When *CH3C(CH)CHC(CH2)CH2 → *CH3C(C)CHC(CH2)CH2 + *H over Ru(10-15) is calculated with rev-vdW-DF2 (remark: this method missed its lab check), the activation energy (Ea) relative to the adsorbed reactant state is 0.27 eV.

We ran r2SCAN on silver in an interstitial position (Ag_i) in beta-silicon nitride (charge -1) (remark: such values missed their lab check; the frozen core may make Si's shifts 10 to 20% too large) and found that its initial-state Si 2p core-level binding energy shift relative to the pristine crystal for an atom 2.5 Å from the defect center is -0.58 eV, its initial-state Si 2p core-level binding energy shift relative to the pristine crystal for an atom 2.6 Å from the defect center is -0.24 eV, its initial-state Si 2p core-level binding energy shift relative to the pristine crystal for an atom 2.7 Å from the defect center is -0.25 eV, its initial-state ΔEB(Si 2p), defective minus perfect crystal, for a single atom 3.1 Å from the defect centre (lower signed value of 2 site types there) is -0.40 eV and its initial-state Si 2p core-level binding energy shift relative to the pristine crystal, averaged over 2 atoms at 3.1 Å from the defect center (higher value of 2 inequivalent site types at that distance) is -0.24 eV.

We ran r²SCAN+rVV10 on the etch step (*Ge)2(*GeH)SiH + H2O(g) → (*Ge)2SiH(OH) + *GeH2 (H2O breaking the Si-Ge dimer bond) on Si0.5Ge0.5(100)-(2×1), with one H on each dimer atom (at a site where one Si atom starts bonded to H at 1.49, Ge at 2.38, Ge at 2.39, Ge at 2.44 Å, 1.22 nm² cell) (remark: not checked against measurements; one random arrangement of the alloy) and found that its adsorption energy E_ads prior to reaction, with negative values for exothermic adsorption is -0.19 eV, its reaction energy from the separated reactants to the product is -0.70 eV and its minimum ΔE_rxn over the sites sampled (separated reactants → product) is -0.77 eV.

When tetragonal (P42/nmc) Hf0.5Zr0.5O2 doped with Ca on 3.12% of the cation sites, with compensating vacancies on 1.56% and uncompensated vacancies on 3.12% of the O sites (stress-free, one quasi-random Zr16Hf15CaO61 cell) is calculated with r2SCAN (remark: not checked against measurements; the tetragonal cell is distorted, and is tetragonal only on average; the atoms moved further after the cell was relaxed, which leaves some stress), the pseudocubic lattice parameter, shortest axis is 5.084 Å, the length of the middle pseudocubic axis is 5.087 Å and the longest pseudocubic axis is 5.186 Å.

We ran r2SCAN on an O atom (bonded to 2 In and 2 Zn; 3.12 Å from the defect) at interstitial H (charge -1; as H on metal; nearest metals In at 1.8 Å, In at 2.3 Å, Zn at 2.4 Å, Zn at 3.0 Å and Zn at 3.1 Å) in a-In–Ga–Zn–O with cation ratio In:Ga:Zn = 2:1:1 (remark: such values missed their lab check; a learned potential made the glass; usually not the lowest form at this charge) and found that its NQCC C_Q for ¹⁷O is -3.33 MHz and its ηQ is 0.65.

We ran PBEsol on Cl substituting for Si at the coherent interface of C54 TiSi2(001) with O-terminated α-quartz SiO2(0001) (one solute atom per 0.59 nm², matched at 1:1 surface cells, rotated by 0.1°, SiO2 strained by -2.9% and -3.4%, with a the shortest axis and c the longest) (remark: the same calculation in r2SCAN missed its lab check; an idealized interface, with no sites tried inside the SiO2; the fracture surfaces are metastable; the conductor would break within itself first; the bare oxygen-rich face may have a lower form) and found that its Rice-Wang embrittlement energy per solute atom, signed negative for embrittlers and positive for cohesion enhancers, solute ending up on the TiSi2 fracture surface is -1.91 eV.

We ran binary-encounter-Bethe (BEB) theory on Hartree-Fock orbitals with an ωB97M-V threshold on gaseous Ta(NH2)2 (name: diamidotantalum) (remark: not checked against measurements; Hartree-Fock's electronic state may differ from DFT's) and found that its ⟨σ_ion v⟩ for Maxwellian electrons at kT_e = 2 eV is 1.4e-15 m³/s, its ⟨σ_ion v⟩ for Maxwellian electrons at kT_e = 3 eV is 6.6e-15 m³/s, its ⟨σ_ion v⟩ for Maxwellian electrons at kT_e = 5 eV is 2.7e-14 m³/s and its ⟨σ_ion v⟩ for Maxwellian electrons at kT_e = 10 eV is 1e-13 m³/s.

When the Ni vacancy on Al/Ni-terminated D513 Ni2Al3(11-20) (ideal cut) is calculated with r2SCAN (remark: not checked against measurements; this ideal face wouldn't be stable in equilibrium), the E_form^eff (T = 300 °C, vs. bulk crystal at exact stoichiometry) is 0.25 eV.